Simulation summary

1. the reaction CH3CH2OH* → CH3CHOH* + H* on Ru(0001) precovered with 1.3 hfac per nm², 1.59 nm² cell, hfac: hexafluoroacetylacetonate: rev-vdW-DF2 (remark: this method missed its lab check on clean surfaces' barriers; any barrier to entering the layer is left out) energy of the transition state relative to the gas-phase reactant -0.49 eV